Calculated properties

Q: What does RPBE//rev-vdW-DF2 give for SiH2I2 adsorbed on Si-terminated MnP-type RhSi(011) (axes b < a < c) precovered with 4.4 PF3 per nm² (1.58 nm² surface supercell) (remark: the same calculation in rev-vdW-DF2 missed its lab check on clean surfaces)?
A: The adsorption energy (negative if bound) is 0.23 eV.

Q: What does r2SCAN+rVV10 give for SiHCl3/wz-ZnO(10-10) (clean) (undissociated, 0.75 molecules/nm²) (remark: not checked against measurements; at best metastable, as a reacted form is lower in r2SCAN+rVV10)?
A: The adsorption energy (negative if bound) is -2.01 eV.

Q: What does RPBE//rev-vdW-DF2 give for MoCp(CO)2(NO) adsorbed on Mo(110) precovered with 4.6 O per nm² (1.75 nm² surface supercell) (remark: the same calculation in rev-vdW-DF2 missed its lab check on clean surfaces)?
A: The adsorption energy (negative if bound) is -3.28 eV.

Q: What does rev-vdW-DF2 give for CH3CH2CH2CH3 adsorbed on Al/Ru-terminated RuAl(110) (remark: this method missed its lab check)?
A: The adsorption energy (negative if bound) is -0.65 eV and the formation energy (against CH4(g) and H2(g)) is 1.31 eV.

Q: What does RPBE//rev-vdW-DF2 give for NO on Rh(111) with 3.0 preadsorbed PF3 per nm² (1.01 nm² surface supercell) (remark: the same calculation in rev-vdW-DF2 missed its lab check on clean surfaces)?
A: The adsorption energy (negative if bound) is -1.92 eV and the change in adsorption energy from the clean surface (positive if weaker) is 0.09 eV.

Task: estimate the r2SCAN+rVV10//rev-vdW-DF2 result for H2 on Si-precovered (15.6 nm⁻²), Si-terminated NiSi2(111) (1.15 nm² surface supercell) (remark: the same calculation in rev-vdW-DF2 missed its lab check on clean surfaces).
Answer: adsorption energy (negative if bound) -0.03 eV and change in adsorption energy from the clean surface (positive if weaker) 0.01 eV

Task: estimate the r2SCAN+rVV10 result for BCl3 adsorbed on bare WC(0001), ending in W (coverage 1.14 per nm², intact) (remark: this method missed its lab check; at best metastable, as a reacted form is lower in r2SCAN+rVV10).
Answer: adsorption energy (negative if bound) -2.25 eV

Task: estimate the RPBE//rev-vdW-DF2 result for atomic I adsorbed on Ir(111) precovered with 3.1 acac per nm² (1.61 nm² cell, acac: acetylacetonate) (remark: the same calculation in rev-vdW-DF2 missed its lab check on clean surfaces; the layer has a lower arrangement that the search missed; the search may have missed a lower arrangement of the layer).
Answer: adsorption energy (negative if bound) -1.29 eV

Task: estimate the rev-vdW-DF2 result for HCHO on Ru(0001) with 1.3 cod nm⁻² preadsorbed (1.59 nm² cell, cod: 1,5-cyclooctadiene) (remark: this method missed its lab check on clean surfaces).
Answer: adsorption energy (negative if bound) -1.44 eV

Task: estimate the RPBE-D3//r2SCAN+rVV10 result for SiMe3(NHSiMe3) adsorbed on bare In0.5Ga0.5As(110) (undissociated, 0.51 molecules/nm²) (remark: the same calculation in r2SCAN+rVV10 missed its lab check; the alloy is an ordered stand-in).
Answer: adsorption energy (negative if bound) -0.73 eV

Q: What does rev-vdW-DF2//r2SCAN+rVV10 give for PH3 on Si-H-terminated α-cristobalite SiO2(101) (4.9 Si-H per nm²) (undissociated, 0.61 molecules/nm²) (remark: not checked against measurements)?
A: The adsorption energy (negative if bound) is -0.16 eV.

Task: estimate the rev-vdW-DF2 result for cyclo[CH(SiH3)CHCHCHCH]/Mo5Si3(110) adsorption system (Si-terminated surface) (remark: this method missed its lab check; some starts fell apart, so it may be short-lived).
Answer: adsorption energy (negative if bound) -1.77 eV and formation energy (against SiH4(g), CH4(g) and H2(g)) 4.22 eV